Computed values

Calculations on the reaction O-H* + O-Mg(OH)* → (O)2Mg* + H2O (condensation; following O-H* + MgCp2 → O-Mg(C5H5)* + CpH and then O-Mg(C5H5)* + H2O → O-Mg(OH)* + CpH; the grafted Mg is bonded to one O and two OH of the surface) on hydroxylated MgO(111), with 13.1 bridging OH per nm² (0.91 nm² surface cell) with r²SCAN+rVV10 (remark: other bonds change too) yield a zero-point correction to the reaction energy (to the separated products) of -0.04 eV.
With r²SCAN on r²SCAN+rVV10 geometries, we obtain for a surface Cu atom (bonded to 9 Cu, and to Hf of the adsorbate; level with the adsorbate-free surface's top heavy atom; one of 2 alike) beside intact adsorbed Hf(OtBu)4 on bare Cu(111) (coverage 0.67 per nm²) a Bader charge of Cu (ground state) of -0.20 e and a Bader charge of Cu (with the core hole, counting its charge) of 0.27 e.
Calculations on an O atom (bonded to 2 Ga and 1 Zn; 3.94 Å from the defect) at an O vacancy (charge +2; the missing O was bonded to 2 Ga and 2 Zn; nearest metals Ga at 2.2 Å, Zn at 2.4 Å, Zn at 2.5 Å, Ga at 2.6 Å and Ga at 3.2 Å) in non-crystalline Ga-Zn oxide of metal composition Ga:Zn = 1:1 with HSE06 on r²SCAN geometries (remark: such values missed their lab check; a learned potential made the glass) yield a quadrupole coupling C_Q of ¹⁷O of 5.37 MHz.
With r²SCAN+rVV10, we obtain for the reaction N-SiH2Cl* + H → N-SiH2* + HCl (ligand's removal by a hydrogen atom; following N-H* + SiH2Cl2 → N-SiH2Cl* + HCl; the grafted Si is bonded to one NH of the surface) on β-Si₃N₄(0001) bearing 6.0 NH₂ groups and 6.0 NH groups per nm² (surface cell area 1.50 nm²) a H-Cl distance at the transition state (a bond that the reaction forms) of 1.47 Å, a Si-Cl distance at the transition state (a bond that the reaction breaks) of 2.50 Å and a lower bound on the transition state's imaginary frequency of 247 cm-1.